Calculated properties

At the r2SCAN level, WC (tungsten carbide) in P6̄m2 (structure type WC, compressive load ∥ [0001], other σ_ij = 0) shows a separation of the tungsten–carbon neighbours most extended by the load at 20% applied compressive strain of 2.149 angstrom.